Simulation summary

Crystal, Space group, Functional, Result
K5CuSb2, R-3m, r2SCAN+rVV10, nearest neighbours (Cu–Sb) 2.47 Å; nearest neighbours (K–Sb) 3.49 Å; nearest neighbours (K–Cu) 3.50 Å; nearest neighbours (K–K) 3.68 Å
Sr3In2Sn9, Immm, r2SCAN, nearest neighbours (Sn–Sn) 3.01 Å; nearest neighbours (In–Sn) 3.02 Å; nearest neighbours (Sr–In) 3.40 Å; nearest neighbours (Sr–Sn) 3.66 Å
Zr6InSn, P-6m2, r2SCAN, nearest neighbours (Zr–Zr) 3.11 Å; nearest neighbours (Zr–In) 3.16 Å; nearest neighbours (Zr–Sn) 3.16 Å
CuCoAlO4, P4_122, r2SCAN+U, nearest neighbours (Al–O) 1.90 Å; nearest neighbours (Co–O) 1.94 Å; nearest neighbours (Cu–O) 1.99 Å
Y4InGa3, Pmm2, r2SCAN, nearest neighbours (Ga–Ga) 2.62 Å; nearest neighbours (In–Ga) 2.72 Å; nearest neighbours (Y–Ga) 3.06 Å; nearest neighbours (Y–In) 3.11 Å
NaBi2FeO6, R3, r2SCAN+U, nearest neighbours (Fe–O) 2.00 Å; nearest neighbours (Bi–O) 2.09 Å; nearest neighbours (Na–O) 2.29 Å
Cr2Pd3Pt3, Pmmm, r2SCAN, nearest neighbours (Cr–Pt) 2.75 Å; nearest neighbours (Pd–Pd) 2.75 Å; nearest neighbours (Pd–Pt) 2.75 Å; nearest neighbours (Pt–Pt) 2.75 Å
Ra2LuO3Cl, P4/nmm, r2SCAN, nearest neighbours (Lu–O) 2.08 Å; nearest neighbours (Ra–O) 2.68 Å; nearest neighbours (Lu–Cl) 3.16 Å